Simulation summary

TaMnCrS<sub>6</sub> (Cm) by rVV10 (remark: doubtful: the cell and its end members may not have kept one structure) → TaMn<sub>2</sub>S<sub>6</sub>–TaCr<sub>2</sub>S<sub>6</sub> mixing energy (C2/m endmembers as reference) -16.71 meV atom⁻¹